Simulation summary

With r2SCAN+U, we obtain for Sc<sub>3</sub>VO<sub>6</sub> in R-3 a formation enthalpy of -3.59 eV/atom.
With DFT (r2SCAN), we obtain for MnCo<sub>2</sub>Al<sub>4</sub> in R-3m a formation enthalpy of -0.41 eV/atom.
With DFT (PBEsol), we obtain for UNiAs<sub>2</sub> in P4/nmm a formation enthalpy of -0.60 eV/atom.
Calculations on Hf2CoIn in C2/m with r2SCAN+rVV10 yield a formation enthalpy of -0.30 eV/atom.
With DFT (r2SCAN), we obtain for Ta<sub>2</sub>Ni<sub>3</sub>Rh<sub>3</sub> in Pmmm a formation enthalpy of -0.50 eV/atom.
With r2SCAN+rVV10, we obtain for HgCd<sub>2</sub>Te<sub>3</sub> in Cc a formation enthalpy of -0.40 eV/atom.
Calculations on SrSbSe<sub>2</sub>F in P4/nmm with vdW-DF3-opt2 yield a formation enthalpy of -1.79 eV/atom.
With DFT (r2SCAN), we obtain for PtAlO<sub>2</sub> in R-3m a formation enthalpy of -2.20 eV/atom.
Calculations on CrHf<sub>3</sub>S<sub>8</sub> in R-3m with r2SCAN+rVV10 yield a formation enthalpy of -1.49 eV/atom.
Calculations on NiAs-type platinum monobismuthide with r2SCAN+rVV10 yield a formation enthalpy of -0.27 eV/atom.
Calculations on Cs<sub>2</sub>Sn<sub>2</sub>O<sub>3</sub> in Pnma with r2SCAN+rVV10 yield a formation enthalpy of -1.63 eV/atom.
With r2SCANh, we obtain for Bi<sub>16</sub>Sc<sub>15</sub>InO<sub>48</sub> in R3 a formation enthalpy of -2.47 eV/atom.
With r2SCAN+rVV10, we obtain for Nb<sub>3</sub>W in Fm-3m a formation enthalpy of -0.02 eV/atom.
With r2SCAN+rVV10, we obtain for SrGeTeO<sub>6</sub> in P312 a formation enthalpy of -2.04 eV/atom.
With DFT (r2SCAN), we obtain for NiAs-type palladium antimonide a formation enthalpy of -0.43 eV/atom.
With DFT (r2SCAN), we obtain for zirconium monobromide (ZrBr) in R-3m (spin polarisation off) a formation enthalpy of -1.18 eV/atom.
With DFT (r2SCAN), we obtain for TaGa<sub>2</sub> in P6<sub>3</sub>/mmc a formation enthalpy of -0.02 eV/atom.
With r2SCAN+rVV10, we obtain for Na<sub>2</sub>ReO<sub>3</sub> in P2<sub>1</sub>/m a formation enthalpy of -1.76 eV/atom.
With DFT (r2SCAN), we obtain for Cd<sub>3</sub>SbO<sub>4</sub>(BO<sub>3</sub>) in Pna2<sub>1</sub> a formation enthalpy of -1.57 eV/atom.
With DFT (r2SCAN), we obtain for Cu16OsMo7O32 in P1 a formation enthalpy of -1.30 eV/atom.
Calculations on HoO(NO<sub>3</sub>) in Aem2 with optB86b-vdW yield a formation enthalpy of -1.84 eV/atom.
With vdW-DF3-opt2, we obtain for GeSiSe<sub>3</sub> in P2<sub>1</sub>/c a formation enthalpy of -0.31 eV/atom.
With DFT (r2SCAN), we obtain for CrTi<sub>15</sub>N<sub>8</sub> in Imm2 a formation enthalpy of -1.39 eV/atom.
With DFT (r2SCAN), we obtain for Cu<sub>5</sub>Au<sub>6</sub> in I4/mmm a formation enthalpy of -0.05 eV/atom.
With hybrid DFT (HSE06), we obtain for Ag2ZnIn2S5 in C2 a formation enthalpy of -0.62 eV/atom.
Calculations on SrPdCu in Imma with DFT (r2SCAN) yield a formation enthalpy of -0.36 eV/atom.
Calculations on AgCuCdSiS<sub>4</sub> in I-4 with r2SCAN+rVV10 yield a formation enthalpy of -0.59 eV/atom.
Calculations on CdSeO3 in Pnma with r2SCAN+rVV10 yield a formation enthalpy of -1.17 eV/atom. Measurements on CdSeO3 (phase not stated) find a formation enthalpy of -137.5 kcal/mol (298 K).
Calculations on Cu16SbP15N32 in I-4 with r2SCANh yield a formation enthalpy of -0.25 eV/atom.
Calculations on Mg<sub>2</sub>P<sub>2</sub>Se<sub>6</sub> in R-3 with HSE06+D3 yield a formation enthalpy of -0.73 eV/atom.
With DFT (r2SCAN), we obtain for Y<sub>5</sub>Si<sub>4</sub> in Cmce a formation enthalpy of -0.83 eV/atom.
With hybrid DFT (HSE06), we obtain for HgAl2Te4 in I-4 a formation enthalpy of -0.52 eV/atom.